pristine Ru(0001), one impact of a neutral 35 eV Ar atom, incident along the normal, on a line that passes 0.77 Å from Ru at the top and 1.30 Å from Ru 2.0 Å below the top, slab at 0 K, at the moment of the greatest force on the projectile; RPBE on r²SCAN geometries (remark: not checked against measurements; one trajectory, not a mean); potential energy (relative to the slab at rest and the projectile far away): 21.81 eV
bare monoclinic HfO2(-111), one impact of a neutral 25 eV Ar atom, incident at 30° from the normal, on a line that passes 0.55 Å from Hf 1.2 Å below the top and 1.68 Å from O 0.6 Å below the top, slab at 0 K, at the moment of the greatest force on the projectile; PBEsol on r²SCAN geometries (remark: not checked against measurements; one trajectory, not a mean); potential energy (relative to the slab at rest and the projectile far away): 18.26 eV